Computed values

r²SCAN predicts that RuB (ruthenium boride) (P-6m2, #187) (at 1.5 gigapascals) has a volumetric change of -0.459 %.
r²SCAN predicts that Mg7CuO8 (magnesium copper oxide) (R-3m, #166) (at 15 gigapascals) has a volumetric change of -7.144 %.
r²SCAN gives BaCaRu2O6 (barium calcium ruthenium oxide) (Pmn21, #31) (at 7.5 gigapascals) a volumetric change of -3.631 %.
r²SCAN predicts that Ge2Ni7Si2 (P3m1, #156) (at 9 gigapascals) has a volumetric change of -4.257 %.
r²SCAN+D3(BJ) gives TaS2 (tantalum sulfide) (R-3m, #166) (at 1 gigapascals) a volumetric change of -2.198 %.
HSE gives rhombohedral GaLaO3 (at 4.5 gigapascals) a volumetric change of -2.234 %.
r²SCAN+rVV10 predicts that C4Ge2Si3Sn3 (P3m1, #156) (at 4 gigapascals) has a volumetric change of -4.048 %.
HSE predicts that Si2Ge3 (R3m) (at 4.5 GPa) has a volumetric change of -4.728 %.
GGA-PBEsol predicts that SrMnP (P4/nmm) (at 3 GPa) has a volumetric change of -6.232 %.
r²SCAN predicts that TiHfN2 (R-3m) (at 4 GPa) has a volumetric change of -1.392 %.
r²SCAN predicts that C3Hf2OZr2 (R-3m, #166) (at 15 gigapascals) has a volumetric change of -5.710 %.
HSE predicts that BaCs2F2SrTe2 (P4mm, #99) (at 3 gigapascals) has a volumetric change of -9.357 %.
HSE gives NiAs-type BaO (P63/mmc) (at 16 GPa) a volumetric change of -14.31 %.
HSE06+D3 gives AlGa7Se7Te (P3m1, #156) (at 1 gigapascals) a volumetric change of -4.094 %.
r²SCAN+rVV10 predicts that C7Ge8Si (P3m1, #156) (at 1 gigapascals) has a volumetric change of -1.647 %.
HSE predicts that Cl4CsH2Rb (I422, #97) (at 0.5 gigapascals) has a volumetric change of -3.807 %.
GGA-PBEsol predicts that the Ir-Co compound IrCo8 (I4/mmm, #139) (at 4 gigapascals) has a volumetric change of -1.465 %.
HSE gives CsScS2 (cesium scandium sulfide) (P63/mmc, #194) (at 2 gigapascals) a volumetric change of -3.677 %.
r²SCAN predicts that PtAgF6 (platinum silver fluoride) (R-3, #148) (at 4 gigapascals) has a volumetric change of -7.583 %.
HSE06+D3 predicts that CO2-III (Cmce) (at 2 GPa) (remark: doubtful: two programs disagree under rVV10) has a volumetric change of -15.10 %.
r²SCAN+D3(BJ) gives C3H6N8 (P-1) (at 0.5 GPa) a volumetric change of -2.168 %.
HSE06+D3 gives bromoform (CHBr3) (P63) (at 1.5 GPa) a volumetric change of -15.88 %.
r²SCAN predicts that Ba7N2Sb3 (I4/mmm, #139) (at 4.5 gigapascals) has a volumetric change of -9.328 %.
r²SCAN+rVV10 gives CSe2 (P42/mnm) (at 1.5 GPa) a volumetric change of -13.89 %.